r2SCAN gives rhombohedral Ti3Ru4Si [R-3m] a formation energy of -0.89 eV atom⁻¹.